First-principles data

Calculations on the Ru(0001) surface reaction between an adsorbed hfac ligand and H₂O* that produces H(hfac)* and OH* (Hhfac: hexafluoroacetylacetone (enol), hfac: hexafluoroacetylacetonate) with rev-vdW-DF2 yield an O–H distance in the transition state, breaking bond of 1.41 Å, an O-H bond length in the transition state (forming bond) of 1.09 Å, a magnitude of the imaginary vibrational wavenumber at the saddle point, slab kept rigid of 256 cm-1, a q_Bader(ads) at the TS of -1.51 e and a ZPE difference between transition state and initial state of -0.07 eV.